When ordered RuGa0.5Al0.5 (space group Fm-3m) (constrained to the Co2GaAl lattice) is calculated with HSE06, the near-Fermi-level density of states (DOS, window half-width ≈ 0.2 eV) is 0.527 states/eV per atom and the ⟨vF⟩ is 7.182 10⁵ m/s.
We ran r2SCAN on TaWTi2C4 (space group R3m) and found that its near-Fermi-level density of states (DOS, window half-width ≈ 0.2 eV) is 0.328 states/eV per atom.
When MoAlSb (space group I4mm) is calculated with AM05, the near-Fermi-level density of states (DOS, window half-width ≈ 0.2 eV) is 0.127 states/eV per atom.
We ran r2SCAN+SOC on LaNi3Cu2 (space group P6/mmm) (under biaxial strain of +1.2% in the (0001) plane) and found that its near-Fermi-level density of states (DOS, window half-width ≈ 0.2 eV) is 0.552 states/eV per atom, its strain energy Es is 3.065 meV/atom and its mean in-plane stress (negative in compression) is 2.819 GPa.
We ran SCAN on Mo6N (space group P-31m) and found that its near-Fermi-level density of states (DOS, window half-width ≈ 0.2 eV) is 0.807 states/eV per atom.
When ordered Mg0.5Cd0.5PtIn (space group P-4m2) is calculated with LDA, the near-Fermi-level density of states (DOS, window half-width ≈ 0.2 eV) is 0.413 states/eV per atom.
When CaIrPd (space group Imma) is calculated with PBEsol, the near-Fermi-level density of states (DOS, window half-width ≈ 0.2 eV) is 0.567 states/eV per atom, the isotropic shear modulus μ (Hill approximation) is 64.32 GPa, the VRH Young's modulus is 168.1 GPa, the direction-averaged Drude plasma frequency is 4.389 eV, the direction-averaged ρλ is 14.12 10⁻¹⁶ Ω m² and the isotropic Poisson ratio (VRH) is 0.306.
We ran r2SCAN+rVV10 on Cu2CdPbSe2Te2 (space group Fmm2) (under 2 GPa) and found that its near-Fermi-level density of states (DOS, window half-width ≈ 0.2 eV) is 0.197 states/eV per atom.
When Pd7Cd (space group Fm-3m) is calculated with r2SCAN, the near-Fermi-level density of states (DOS, window half-width ≈ 0.2 eV) is 1.358 states/eV per atom.
We ran PBEsol on Sn2Si (space group Imma) and found that its near-Fermi-level density of states (DOS, window half-width ≈ 0.2 eV) is 0.108 states/eV per atom.
When NaPt3B (space group P6/mmm) is calculated with mBEEF, the near-Fermi-level density of states (DOS, window half-width ≈ 0.2 eV) is 0.280 states/eV per atom.
When NiGeSb (space group R-3m) is calculated with HSE06, the near-Fermi-level density of states (DOS, window half-width ≈ 0.2 eV) is 0.270 states/eV per atom.
We ran r2SCAN on Au2P2Se3S (space group P1) and found that its near-Fermi-level density of states (DOS, window half-width ≈ 0.2 eV) is 0.094 states/eV per atom.
We ran PBEsol+SOC on NbIr (space group Cmmm) and found that its near-Fermi-level density of states (DOS, window half-width ≈ 0.2 eV) is 0.786 states/eV per atom.
When LuNi2B2C (space group I4/mmm) (+1.5% uniaxial strain along [001]) is calculated with SCAN+rVV10, the near-Fermi-level density of states (DOS, window half-width ≈ 0.2 eV) is 0.483 states/eV per atom, the strain energy Es is 2.289 meV/atom and the uniaxial normal stress (compression negative) is 4.922 GPa.
When InBi (indium bismuthide) (space group I4/m) is calculated with LDA, the near-Fermi-level density of states (DOS, window half-width ≈ 0.2 eV) is 0.517 states/eV per atom.
We ran rVV10 on HfTiSe4 (space group P2/m) (-1% biaxial strain in the (100) plane) and found that its near-Fermi-level density of states (DOS, window half-width ≈ 0.2 eV) is 0.223 states/eV per atom, its strain energy Es is 1.835 meV/atom and its mean in-plane stress (negative in compression) is -1.231 GPa.
We ran LAK on WMoRu4Rh2 (space group Amm2) (on the lattice of WMoRu4Ag2) and found that its near-Fermi-level density of states (DOS, window half-width ≈ 0.2 eV) is 0.639 states/eV per atom.
When TaVC (space group Cm) is calculated with HISS, the near-Fermi-level density of states (DOS, window half-width ≈ 0.2 eV) is 0.247 states/eV per atom.
We ran HSE06 on ordered ZrIn0.5Al0.5 (space group P4/mmm) (under biaxial strain of -1% in the (100) plane) and found that its near-Fermi-level density of states (DOS, window half-width ≈ 0.2 eV) is 0.507 states/eV per atom, its ⟨vF⟩ is 5.122 10⁵ m/s, its strain energy Es is 2.932 meV/atom and its mean in-plane stress (negative in compression) is -1.994 GPa.
We ran HSE06 on W4Ni3 (space group P6/mmm) and found that its near-Fermi-level density of states (DOS, window half-width ≈ 0.2 eV) is 0.725 states/eV per atom.
We ran SCAN on Ti2WAl5 (space group Pmmm) and found that its near-Fermi-level density of states (DOS, window half-width ≈ 0.2 eV) is 0.529 states/eV per atom.
When Ti2MoPd (space group Fm-3m) is calculated with vdW-DF2, the near-Fermi-level density of states (DOS, window half-width ≈ 0.2 eV) is 0.524 states/eV per atom and the ⟨vF⟩ is 3.569 10⁵ m/s.
We ran r2SCAN on HfPtCuIn (space group F-43m) and found that its near-Fermi-level density of states (DOS, window half-width ≈ 0.2 eV) is 0.343 states/eV per atom, its ⟨vF⟩ is 4.942 10⁵ m/s, its direction-averaged Drude plasma frequency is 3.584 eV and its direction-averaged ρλ is 19.87 10⁻¹⁶ Ω m².